With r²SCAN+rVV10//rev-vdW-DF2, we obtain for Ni$_{2}$Al$_{3}$(0001) surface [#164] (outer planes as cut: Al/Ni/Al/Al at depths of 0.0/0.7/1.7/3.2 Å, axes: 4.0 × 4.0 × 4.9 Å) (remark: not checked against measurements) a work function of 4.41 eV.
With RPBE//rev-vdW-DF2, we obtain for the (111) surface of ZrSi2 [Cmcm] (outer planes as cut: Zr/Si/Si2/Si at depths of 0.0/0.1/0.9/1.7 Å, axes: 3.7 × 14.8 × 3.7 Å) (remark: not checked against measurements) a work function of 3.84 eV. Measurements on ZrSi2 (Cmcm) find a work function of 3.8 eV (298 K).
With PBEsol, we obtain for (211)-oriented Mo a work function of 4.17 eV.
With optB88-vdW//rev-vdW-DF2, we obtain for a (1 0 2) slab of platinum silicide (PtSi) [#62] (outer planes as cut: Pt/Si/Pt/Pt at depths of 0.0/0.1/0.7/1.3 Å, axes: 5.7 × 3.6 × 6.0 Å) (remark: not checked against measurements) a work function of 4.88 eV. When PtSi (Pnma) is measured, the work function is 5.4 eV (300 K).
With RPBE//rev-vdW-DF2, we obtain for the (11-21) surface of VSi2 [P6222] (outer planes as cut: VSi2/Si/VSi/VSi2 at depths of 0.0/0.3/0.4/1.8 Å) (remark: not checked against measurements) a work function of 4.27 eV. As measured, VSi2 (P6222) has a work function of 3.2 eV (298 K).
With rev-vdW-DF2, we obtain for Rh$_{2}$Si(1 0 1) surface [#62] (outer planes as cut: Rh/Rh/Si/Rh at depths of 0.0/0.8/1.2/1.4 Å, axes: 5.5 × 3.9 × 7.4 Å) (remark: not checked against measurements) a work function of 4.82 eV.
Calculations on a (1 0 1) slab of niobium trialuminide (NbAl$_{3}$) [#139] (outer planes as cut: Al/Al/Al/Nb at depths of 0.0/0.9/1.8/2.6 Å, axes: 3.8 × 3.8 × 8.6 Å) with r²SCAN+rVV10//rev-vdW-DF2 (remark: not checked against measurements) yield a work function of 4.75 eV.
Calculations on a (3 1 0) slab of molybdenum disilicide (MoSi$_{2}$) (C11b structure, unreconstructed, vicinal to (110)) with r²SCAN+rVV10 on rescaled PBEsol geometries (remark: not checked against measurements) yield a work function of 4.65 eV.